{"formula": "β-Si₃N₄(0001) termination carrying 6.0 NH₂ + 6.0 NH per nm²", "case": "surface N atom (bonded to H and Si, and to Si of the adsorbate; donating an H bond to N; level with the adsorbate-free surface's top heavy atom) beside the adsorbed product of the step N-H* + Si(nPr)Cl3 → N-Si(nPr)Cl2* + HCl, coverage 0.67 per nm²", "xc": "HSE06 ΔSCF on r²SCAN+rVV10 geometries", "remark": "its lab check passed, but had no case like this; the product may have lower forms", "N 1s BE (vs. E_vac of the adsorbate-free surface, one-point calibration to experiment) [eV]": 401.55, "N 1s core-level shift with respect to the substrate line [eV]": 1.11}
{"formula": "(101) surface of α-cristobalite SiO₂ with a single-silanol density of 4.9 nm⁻²", "case": "N atom (in Cl4H2NSi2; bonded to 2 H and Si; accepting an H bond from O, donating an H bond to O) of the adsorbed product of the step O-Si(SiCl3)Cl2* + NH3 → O-Si(SiCl3)Cl(NH2)* + HCl (earlier: Si2Cl6 binds at O-H and loses Cl as HCl; SiCl3 = trichlorosilyl), coverage 0.61 per nm²", "xc": "HSE06 ΔSCF on r²SCAN+rVV10 geometries", "remark": "its lab check passed, but had no case like this; the product may have lower forms", "N 1s BE (vs. E_vac of the adsorbate-free surface, one-point calibration to experiment) [eV]": 404.95}
{"formula": "amorphous HfO₂ bearing 6.7 OH groups per square nanometer", "case": "N atom (in C8H25HfN4; bonded to 2 C and Hf; one of 2 alike) of reacted Hf(NMe2)4 (turned into C8H25HfN4 (with H from the slab, on Hf and O)), coverage 0.84 per nm²", "xc": "PBEsol ΔSCF on r²SCAN+rVV10 geometries", "remark": "its lab check passed, but had no case like this; one small patch, and a learned potential made the glass; other products may be lower", "N 1s BE (vs. E_vac of the adsorbate-free surface, one-point calibration to experiment) [eV]": 402.48}